At the HSE06 hybrid DFT level, the V_Mg–V_O complex in rock-salt magnesium oxide (in its lowest form at each charge) (remark: not checked against measurements) shows a relaxation volume in charge state 0 of 4.0 Å^3, a minimum dE_f/dε over defect orientations for biaxial tensile strain in the (001) plane, charge state 0 of -117 meV/%, a maximum dE_f/dε over defect orientations for biaxial tensile strain in the (001) plane, charge state 0 of -27 meV/%, a lowest slope of formation energy vs. tensile strain among defect orientations, uniaxial stress along [110], charge 0 of -56 meV/% and a maximum ∂E_form/∂ε over orientations, uniaxial tension along [110] with lateral relaxation, charge state 0 of -13 meV/%.
At the rev-vdW-DF2//r²SCAN+rVV10 level, the removal of one surface atom as HfF4(g) on rearranged form of bare monoclinic HfO2(001), after adsorbing 17.1 HF per nm² (1.05 nm² cell) (remark: not checked against measurements; a rebuilt layer, which a real surface needn't reach; an upper bound) shows a lowest-energy removal cost among the sites examined, any ligands taken off the surface of 2.49 eV.
At the ωB97M-V/SMD//B3LYP-D4 level, the intermediate in the aqueous cleavage of the Si-O bond of Si(CH3)2(CH2OC(O)(C(CH3)(=CH2)))-OCH2CH3 by acid hydrolysis with H3O⁺ (3 further explicit waters, etchant at 1 mol/L, associative path; at this point: adduct) shows a WBI(Si–O_leaving) of 0.42, a q_IAO(central Si) of 1.48 e and a leaving O atom charge (IAO) of -0.56 e.
At the ωB97M-V/SMD//B3LYP-D4 level, the splitting of SiH3-OH at its Si-O bond by H3PO4 with water as the solvent (3 further explicit waters, etchant at 1 mol/L, associative path) (remark: this method missed its lab check) shows an effective activation Gibbs energy at 25 °C (maximum rise above the lowest preceding minimum, reactants included) of 60.1 kJ mol⁻¹, a log10 of the Eyring rate constant per bond (s⁻¹) at 25 °C and 1 M etchant of 2.3 and a log k_2 (Eyring, per bond, k_2 in M⁻¹ s⁻¹, 25 °C, infinite dilution) of 2.3.
At the HSE06 hybrid DFT level, La,Ti-codoped t-ZrO2 (P42/nmc) with 12.5% La and 6.25% Ti on the cation sublattice and 3.12% of O sites vacant for charge compensation (stress-free, one quasi-random Zr26La4Ti2O62 cell) (remark: not checked against measurements; the tetragonal cell is distorted, and is tetragonal only on average) shows a computed E_g (counting any defect levels) of 5.06 eV.
According to r2SCAN meta-GGA, an O atom (bonded to 4 In; 2.79 Å from the defect) at an O vacancy holding one H (charge -1; as H on metal; the missing O was bonded to 2 In and 2 Ga; nearest metals Ga at 2.0 Å, In at 2.2 Å, In at 2.4 Å, Ga at 2.5 Å and Ga at 3.3 Å) in amorphous In-Ga-O with In:Ga = 3:1 (remark: not checked against measurements; a learned potential made the glass; it may ionize in a larger cell; metals trap two of the electrons, and in HSE06 such forms are almost never as stable as charge +1; includes a lasting rearrangement of the glass; without the cell's charged background, about 0.2 eV higher per unit of positive charge; with the core hole its sign may differ) has an O 1s binding energy shift in the initial-state approximation, relative to the O mean in the pristine film of 0.43 eV and an initial-state O 1s core-level binding energy shift relative to the same atom in the defect-free structure of 0.25 eV.
According to DFT (PBEsol), polar orthorhombic (Pca21) HfO2 with La on 6.25% of the cation sites, Sc on 6.25% of the cation sites and compensating vacancies on 3.12% of the O sites (stress-free, one quasi-random Hf28La2Sc2O62 cell, uniform polarization reversal through the tetragonal structure) (remark: the same calculation in r2SCAN+rVV10 missed its lab check; the tetragonal structure is no minimum here, so the path may pass by others; real films switch at far lower fields) has an E_c,int from the path's maximum slope, forward direction of 12.4 MV/cm and an intrinsic coercive field for backward switching, from the steepest slope of the energy path of 9.4 MV/cm.
According to LAK on r²SCAN geometries, an O atom (bonded to 2 Ga and 1 Zn; to 2 Ga and 2 Zn without the defect; 3.58 Å from the defect) at an O vacancy (charge +2; the missing O was bonded to 1 In, 1 Ga and 1 Zn; nearest metals Zn at 2.1 Å, In at 2.5 Å, Ga at 3.0 Å, Ga at 3.1 Å and Ga at 3.5 Å) in amorphous InGaZnO4 (cooled at 270 K/ps) (remark: such values missed their lab check; a learned potential made the glass) has a ¹⁷O quadrupolar coupling constant C_Q of -3.03 MHz.
At the DFT (PBEsol) level, 6.25 cat.% W-doped tetragonal HfO2 (P42/nmc) with compensating vacancies on 3.12% of cation sites (stress-free, one quasi-random Hf29W2O64 cell) (remark: the same calculation in r2SCAN+rVV10 missed its lab check; the tetragonal cell is distorted, and is tetragonal only on average; the cell is held, and may deform if free) shows a tr(ε^S)/3 (static, relative) of 32.0, a lowest principal static dielectric constant at constant strain of 22.1, an intermediate principal static κ at fixed strain of 32.0 and a largest principal static relative permittivity ε^S of 41.8.
According to HSE06-D3(BJ)//r²SCAN+rVV10, the reaction GaCl2* + F* → Ga vacancy + GaFCl2(g) at a top Ga atom (originally bonded to 3 F and 2 O) on fluorinated β-Ga2O3(010), θ(F) = 11.6 nm⁻² (1.37 nm² cell) (remark: not checked against measurements; a state may be metastable; the surface is metastable, as it has a lower form) has a desorption energy of the etching product of 4.13 eV.
According to rev-vdW-DF2, an ordered monolayer of the amine C10H6F17N (R-NH2 → RNH2*, R = 1H,1H,2H,2H-perfluorodecyl) on anatase-type TiO2 with a clean exposed (101) plane (3.45 molecules per nm², 2 per cell) (remark: this kind of calculation missed its lab check; such tilts were far too large) has an average tail tilt angle from the surface normal of 31.5 °.
At the LDA on r²SCAN+rVV10 geometries level, a (001)-oriented SrRuO3/P4mm-BaTiO3/SrRuO3 heterostructure with RuO2-terminated electrodes under short-circuit boundary conditions (17 cation planes thick, ending in BaO, cubic perovskite SrRuO3 strained to fit the film, abrupt single-domain model, with Sr in place of all the outermost cations at its top interface) (remark: not checked against measurements) shows an energy of the up-polarized state relative to the down-polarized state of 0.01 J/m².